DFT results

| Formula | Space group | System | Theory | Lowest optical phonon at the zone centre (negative if imaginary) [cm⁻¹] |
|---|---|---|---|---|
| La2NiTe | R-3m, #166 | constrained to the La2PtTe lattice | HSE03 | 54.93 |
| Ti3SnO8 | P-43m, #215 | - | rigid-ion Morse (force field) | -311.5 |